DFT results

Task: estimate the PBE0-D3(BJ)//ωB97X-D3(BJ) result for the gas-phase formation of WH4Br and AlH2Br from WH3Br2 and AlH3 via ligand exchange (remark: not checked against measurements; strong spin-orbit coupling is left out).
Answer: enthalpy change from reactants to products at 298 K -2.8 kJ/mol

Task: estimate the PBEsol on r2SCAN geometries result for Ag-for-Ti substitution in amorphous TiSi (sample mean, one value per site) (remark: not checked against measurements; a learned potential made the glass; some hops differ from the host atom's; only 2 sites gave a value; sites were chosen for an easy hop of the host's atom).
Answer: binding energy of the solute–V_Ti pair at neighbouring sites (positive = bound) 0.25 eV

Task: estimate the ωB97M-V/C-PCM//B3LYP-D4 result for the wet-etch scission of the Si-O bond in the silicon oxynitride cluster Si(NH2)3-OSiH3 by 2 × HF (with 3 extra water molecules treated explicitly, 1 mol L⁻¹ preassembled etchant, via an associative pathway) (remark: this method missed its lab check).
Answer: relative Gibbs energy of intermediate 3 (adduct, 25 °C, separated reactants = 0) -93.1 kJ/mol, ΔG(TS4) vs. separated reactants (Si–O cleavage, 25 °C) -23.2 kJ/mol and free energy of the product complex with respect to the isolated reactants at 25 °C -78.1 kJ/mol

Task: estimate the DD-r2SCAN result for the C(Al)–Ca(Al) center in alpha-aluminum(III) oxide (R-3c) (ground-state configuration in each charge state) (remark: not checked against measurements).
Answer: charge-state -1 relaxation volume, Fermi level pinned to the valence band edge 14.3 Å³ and relaxation volume in charge state -1 with the Fermi level at the conduction band minimum 6.2 Å³

Task: estimate the r2SCAN+rVV10 result for gallium-doped tetragonal ZrO2 (space group P42/nmc) with Ga on 6.25% of its cation sites and compensating vacancies on 1.56% of its O sites (film constrained in plane to the (111) net of the polar phase, biaxially strained by +1%, own lowest-energy orientation, alloy modeled by one Zr30Ga2O63 SQS) (remark: this method missed its lab check).
Answer: ΔE relative to the polar Pca2_1 film 0.2 meV per formula unit

Task: estimate the r²SCAN result for an O atom (bonded to 1 In, 1 Ga and 1 Zn at 1.83 to 2.19 Å) in amorphous indium gallium zinc oxide with an atomic ratio of In:Ga:Zn = 2:1:1 (undefected host, quenched structure no. 8) (remark: such values missed their lab check; a learned potential made the glass; the sign means little, as η is near 1).
Answer: ¹⁷O QCC (C_Q) 3.46 MHz and electric-field-gradient (EFG) asymmetry η 0.94

Task: estimate the r²SCAN result for the As-C pair (As on Si's site and C off-centre on a vacant Ni site) in NiSi (Pnma) (MnP type structure, 96-site supercell) (remark: not checked against measurements; may include binding to the vacancy beside C; the interaction reaches far, so further shells and periodic images may matter; only an order of magnitude, with no vibrational entropy).
Answer: base-10 logarithm of the mass-action constant for pair formation at 100 °C (dilute solution, concentrations per host atom) 4.2 and base-10 logarithm of the mass-action constant for pair formation at 400 °C (dilute solution, concentrations per host atom) 2.6

Q: What does HSE06-D3(BJ)//r2SCAN+rVV10 give for the ligand transfer F* + SiBr4 → Br* + SiFBr3, which hands Br to a top In atom (originally bonded to 3 O and 3 F) on surface-fluorinated bixbyite In2O3(111) (F coverage: 3.4 atoms/nm²) (1.78 nm² supercell) (remark: r2SCAN+rVV10 missed its lab check on barriers; a higher saddle may lie on the way; a lower path may exist; the barrier may be largely the molecule's release from another site)?
A: The ETS − E_separated reactants is -0.04 eV and the ETS − E_products(ads) is 1.88 eV.

Task: estimate the r²SCAN result for an O atom (bonded to 2 In and 1 Ga; 2.58 Å from the defect) at an O vacancy (charge +2; the missing O was bonded to 2 In and 1 Ga; nearest metals In at 2.1 Å, Ga at 2.2 Å, In at 2.5 Å, In at 2.9 Å and In at 3.1 Å) in a-InGaO (In:Ga = 1:2) (remark: not checked against measurements; a learned potential made the glass; includes a lasting rearrangement of the glass; without the cell's charged background, about 0.2 eV higher per unit of positive charge; with the core hole its sign may differ).
Answer: initial-state chemical shift of the O 1s binding energy from its mean in the defect-free film 0.27 eV and initial-state ΔBE(O 1s) vs. the same atom without the defect 0.37 eV

Task: estimate the HSE06 on r2SCAN geometries result for an O atom (bonded to 1 In and 2 Ga at 1.82 to 2.22 Å) in amorphous indium gallium zinc oxide with an atomic ratio of In:Ga:Zn = 1:4:1 (undefected host, quenched structure no. 4) (remark: such values missed their lab check; a learned potential made the glass).
Answer: ¹⁷O QCC (C_Q) 4.48 MHz

Task: estimate the LAK on r2SCAN geometries result for an O atom (bonded to 1 In, 1 Ga and 1 Zn; 2.47 Å from the defect) at an O vacancy holding two H (charge 0; as two H on metals; the missing O was bonded to 2 Ga and 1 Zn; nearest metals Zn at 1.7 Å, Ga at 1.9 Å, Ga at 2.1 Å, Ga at 3.1 Å and Zn at 3.3 Å) in amorphous In-Ga-Zn oxide (In:Ga:Zn = 1:2:1) (remark: such values missed their lab check; a learned potential made the glass).
Answer: ¹⁷O QCC (C_Q) 5.12 MHz

Task: estimate the HISS result for interstitial H in a non-crystalline In-Ga-Zn mixed oxide (In:Ga:Zn = 10:1:1 by moles of metal) (structure 1, 177 atoms per cell, EF = EC, μ = ½E(H2)) (remark: a learned potential made the glass; the activation energy is too high, to judge by measurements).
Answer: formation plus migration energy for long-range diffusion, from the lowest-energy site, charge state +1 0.20 eV

Task: estimate the r²SCAN result for a Zn atom (bonded to 4 O at 1.90 to 2.11 Å) in amorphous indium gallium zinc oxide with an atomic ratio of In:Ga:Zn = 1:1:2 (undefected host, quenched structure no. 7) (remark: such values missed their lab check; a learned potential made the glass).
Answer: C_Q(⁶⁷Zn) 27.9 MHz and electric-field-gradient (EFG) asymmetry η 0.04

Q: What does r2SCAN with HSE06 band edges give for the Ir(Mg) defect in ZnMgO2 (Pmc21) (chemically ordered alloy)?
A: The zero-phonon energy for electron capture at a centre of charge +2 is 2.15 eV, the relaxation energy for electron capture in charge state +2 is 0.98 eV, the average phonon energy ⟨ħω⟩ for electron trapping at a defect of charge +2 is 69 meV, the lower bound on the Huang–Rhys factor S for electron capture in charge state +2 is 14.1, the classical energy barrier to non-radiative electron capture by the defect in charge state +2 is 0.35 eV and the PL band width W(300 K) for electron capture by the +2 state is 0.66 eV.

Task: estimate the B3LYP-D4/C-PCM result for the second transition state in the aqueous cleavage of the Si-Si bond of SiH(OSiH3)2-SiH3 (a cluster model of silicon's native oxide) by water (helped by H3PO4) (3 further explicit waters, etchant at 1 mol/L, associative path; at this point: Si-Si breaks and 2 H transfers).
Answer: Si(central)–Si(leaving) bond length 3.068 Å and unsigned wavenumber of the imaginary mode 131 cm⁻¹

Q: What does LDA + Kubo-Greenwood on PBEsol geometries give for Co35Ti65 in the amorphous state (melt-quench amorphous model, initially aligned spins, no thermal disorder, ρ = ρ↑ρ↓/(ρ↑ + ρ↓)) (remark: the same calculation in PBEsol missed its lab check on glasses; spin mixing could raise it; a learned potential made the glass)?
A: The ρ0 is 155 μΩ-cm.